According to r²SCAN+rVV10, the etch step (*O)3Si(OH) + HCOOH(g) → (*O)2Si(OCHO)(OH) + *OH (HCOOH breaking the Si-O back bond) on α-cristobalite SiO2(101) with 4.9 single silanols per nm² (1.63 nm² cell) has an E_HOMO − E_vac of the slab before reaction of -8.31 eV, a vacuum-referenced lowest unoccupied eigenvalue of the slab prior to the step of -1.59 eV and a change in the slab's outward dipole per simulation cell on going from the unreacted surface to the saddle point of 0.14 e Å. At the r²SCAN+rVV10 level, rock salt GaN with Ca on 8.33% of the cation sites and Hf on 8.33% of the cation sites (stress-free, one quasi-random Ga40Ca4Hf4N48 cell) (remark: the same calculation in HSE06 missed its lab check) shows a calculated E_gap (counting any defect levels) of 2.0 eV. At the HSE06 on r²SCAN+rVV10 geometries level, polar orthorhombic (Pca21) ZrO2 with Y on 3.12% of the cation sites and F on 1.56% of the anion sites (stress-free, one quasi-random Zr31YO63F cell, uniform polarization reversal with oxygen crossing the cation planes, through Pbcm) shows a calculated E_gap (at the transition state) of 5.5 eV. At the DFT (r2SCAN) level, the N interstitial in Al3Pt2 [P-3m1] (remark: not checked against measurements) shows a relative formation energy of N (most stable site = 0) under extreme Pt-rich conditions, at which a native defect forms at no energy cost of 0.00 eV, a relative formation energy of N (most stable site = 0) under extreme Al-rich conditions, at which a native defect forms at no energy cost of 2.11 eV and a relative formation energy of N (most stable site = 0) at chemical potentials midway between the two limits of 0.81 eV. At the r²SCAN on HSE06 geometries level, a Ga vacancy in ZnGaInO4 [P2/m] (Ga and Zn ordered in rows, charge 0, spin 1/2, about C1 symmetry, nucleus: In with 6 O at 2.12 to 2.34 Å, 2.34 Å from the atom with the most spin) (remark: the state is in doubt; the isotropic part lacks core polarization) shows an isotropic hyperfine coupling constant a_iso for ¹¹⁵In of -48.9 MHz and an axial component of the ¹¹⁵In hyperfine tensor, (A∥ − a_iso)/2 of 8.50 MHz. At the ωB97X-D3(BJ) level, a ligand-transfer intermediate in the gas-phase reaction TaBr5 + AlH(CH3)2 → TaHBr4 + Al(CH3)2Br (singlet, with both the old and the new bonds) shows a r(Al–Br) for the bond made in the reaction of 2.43 Å and an Al-Br Mayer bond order (bond formed by the reaction) of 0.60. According to RPBE//rev-vdW-DF2, Mo(C6H6) adsorbed on Mo(110) (remark: the same calculation in rev-vdW-DF2 missed its lab check) has a formation energy E_f with respect to solid molybdenum and gaseous CH4 and H2 of 7.16 eV. According to rev-vdW-DF2, Ir(cyclo[CCH2CH2CHCHCH2CH2CH])(MeCp) adsorbed on Ir(211) (remark: this method missed its lab check; some starts fell apart, so it may be short-lived) has a formation energy E_f with respect to solid iridium and gaseous CH4 and H2 of 9.74 eV. At the rev-vdW-DF2 level, the reaction SiClOC(CH3)(CHC(CH3)(O))* → acac* + SiCl* on Sc/Si-terminated ScSi(010) (axes c < a < b) (acac: acetylacetonate) (remark: this method missed its lab check; the program warned about an electronic state; the path may rise further; only an estimate, as no saddle converged; further bonds break past the saddle) shows a transition-state energy relative to the adsorbed reactant of 0.00 eV. According to harmonic transition-state theory on r²SCAN+rVV10//rev-vdW-DF2, the bond-breaking step RuO2* → RuO* + O* on carbon-precovered ruthenium (0001), 3.9 C nm⁻² (1.02 nm² cell) (remark: the same calculation in rev-vdW-DF2 missed its lab check on clean surfaces' barriers; the search may have missed a lower arrangement of the layer) has a log10(kf/s⁻¹) at 200 °C of 8.9, a log10(kf/s⁻¹) at 300 °C of 9.6 and a log10(kf/s⁻¹) at 400 °C of 10.1. According to PBEsol + Boltzmann transport with a constant mean free path, LuAgPb [P-62m] (r2SCAN structure) (remark: not checked against measurements) has a relative resistivity change in a transverse magnetic field (orbital effect, averaged over three axes, B times mean free path of 100 T nm) of 2.1 %, a relative resistivity change in a transverse magnetic field (orbital effect, averaged over three axes, B times mean free path of 1000 T nm) of 73 %, a longitudinal orbital magnetoresistance Δρ/ρ at Bℓ = 100 T nm, averaged over three axes of 0.67 % and a longitudinal orbital magnetoresistance Δρ/ρ at Bℓ = 1000 T nm, averaged over three axes of 14 %. At the PBEsol ΔSCF on HSE06 geometries level, an O atom (bonded to 1 Si at 1.68 Å, 1 Ga at 1.90 Å and 1 Zn at 2.07 Å; bonded to the added Si; 3.7 Å into the amorphous InGaZn4O7 from the interface) at Si on Zn's site with added H (charge +3; 2.3 Å into the amorphous InGaZn4O7 from the interface) in a stack of amorphous InGaZn4O7 with an amorphous Al2O3 overlayer (remark: atoms' shifts narrowly missed their lab check; one small model of the interface; includes a wider rearrangement of the stack) shows an O 1s XPS peak shift toward higher binding energy from the average position inside the amorphous InGaZn4O7 before the defect is introduced of 1.88 eV, an O 1s initial-state shift with respect to the average binding energy in the interior of the amorphous InGaZn4O7 without the defect of 1.23 eV and an O 1s CLS, screening part (ref. mean line inside defect-free a-InGaZn4O7) of 0.65 eV.